crystal  space group  system  method  result
Mg6O8Si  Fm-3m  temperature: 300  hybrid DFT (HSE06)  maximum directional lattice thermal conductivity κ_lat at T = 300 K (BTE with HSE06 force constants) 16.09 W m⁻¹ K⁻¹; isotopically pure mean κL at 300 K (HSE06, BTE) 16.59 W m⁻¹ K⁻¹; HSE06-BTE ratio of four-phonon to total scattering for heat-conducting modes at T = 300 K 3.4 %; mean free path above which phonons carry half of the heat at 300 K (Boltzmann transport, HSE06) 39.8 nm; a-axis lattice thermal conductivity at 300 K (BTE, HSE06) 16.09 W m⁻¹ K⁻¹; lattice thermal conductivity κb at 300 K from HSE06 BTE calculations 16.09 W m⁻¹ K⁻¹
Be5N2O2  P6_3/mmc  -  DFT (r2SCAN)  modulus of rigidity 174 GPa; Young's modulus E 414 GPa
MgZrO3  R3c  -  r²SCAN, at 300 K with vibrations  V(300 K) from r2SCAN with phonon contributions 11.63 Å^3/atom
Al3Cu5Ga2O10  R-3m  -  hybrid DFT (HSE06)  calculated band gap 2.9 eV
Bi2CoO5Pd  P2/m  -  r²SCAN+U  bulk modulus B 79 GPa
C4MoSc2V  P-6m2  -  DFT (r2SCAN)  density 5.44 g/cm^3; energy above the convex hull of competing phases -29 meV/atom; E_coh 6.69 eV/atom; density of states at the Fermi energy 0.26 per eV per atom
Ra4Re6O19  I23  -  DFT (r2SCAN)  modulus of rigidity 51 GPa; Young's modulus E 137 GPa
Ge3NaO  R-3m  -  r²SCAN+rVV10  modulus of rigidity 43 GPa; Young's modulus E 107 GPa
NiS2  P-3m1  -  r²SCAN+rVV10  direction-averaged CLTE at 300 K (full QHA with r2SCAN) 10.2 ppm/°C; percentage of the positive CTE contribution offset by negative-Grüneisen modes at 300 K (r2SCAN+vdW) 7 %
MnO4Tl3  P6_3  -  r²SCAN+U  magnetic moment per atom 0.2 μB per atom
ErMn2H6  F-43m  temperature: 300  Boltzmann equation in r²SCAN  mode-averaged phonon linewidth normalized by frequency at 300 K with the r2SCAN meta-GGA 25.0 %
Cs2Se4Zn3  Ibam  -  G0W0 with spin-orbit coupling  calculated band gap 3.6 eV
Mo3RbTe3  P6_3/m  -  DFT (r2SCAN)  density 6.24 g/cm^3; E_coh 4.09 eV/atom
As2In6Se9SiZn  P3m1  -  r²SCAN+rVV10  magnetic moment per atom 0.0 μB per atom
rock-salt BaO  Fm-3m  -  r²SCAN with independent particles and HSE06's gap, where absorption reaches 1 per μm  photon energy at which the absorption coefficient reaches 1 μm⁻¹ 3.56 eV
Be4Cu3Ni  I4/mmm  (100)-oriented surface, ISPIN = 1  DFT (r2SCAN)  surface energy σ 2.0 J m⁻²